Simulation summary

Calculations on monolayer MoTe<sub>2</sub> with an adsorbed Ti_3 cluster (energetically best mounded or standing shape) with r2SCAN+rVV10 yield a shortest Ti-Ti internuclear distance in the cluster of 2.31 Å, a shortest bond length to surface Te of 2.83 Å, a net Bader charge of the cluster of 1.09 e, a net Hirshfeld spin moment of the cluster of 4.5 μ_B and a cluster–support adhesion energy, E<sub>adh</sub> (gas-phase cluster fixed in the adsorbed geometry as reference, positive for binding) of 2.63 eV.

Calculations on a 4-atom Ti cluster on bare NiAl(110) (lowest flat-lying form) with r2SCAN+rVV10 yield a shortest Ti-Ti internuclear distance in the cluster of 2.45 Å, a shortest bond length to surface Ni of 2.34 Å, a net Hirshfeld spin moment of the cluster of 1.2 μ_B and a cluster–support adhesion energy, E<sub>adh</sub> (gas-phase cluster fixed in the adsorbed geometry as reference, positive for binding) of 11.37 eV.